First-principles data

According to mTASK, the (010) surface of Ca2AlTaO6 (P21/c) (8.1 Å film) has an electron affinity of 1.1 eV. According to LDA, a sheet of GaCl (C2/m) (3 layers) has an electron affinity of 4.4 eV. According to LDA, a (110)-oriented slab of ordered Mg0.5Zn0.5Te (~11 Å thick) has an electron affinity of 3.7 eV. According to GGA-PBEsol, a (110)-oriented LiSb3O4Cl2 surface (#38) (t_film = 7.5 Å) has an electron affinity of 3.4 eV. At the LDA level, a (010)-oriented YHOS surface (#11) (t_film = 5.8 Å) shows an electron affinity of 2.5 eV. According to vdW-DF3-opt1, a (11-20)-oriented BiSr2I surface (#166) (t_film = 9.7 Å) has an electron affinity of 3.1 eV. At the HISS level, the (11-20) surface of RbScS2 (R-3m) (7.6 Å film) shows an electron affinity of 1.7 eV. According to HSEsol, the (010) surface of OsTe2 (Pnnm) (16.0 Å film) has an electron affinity of 4.8 eV.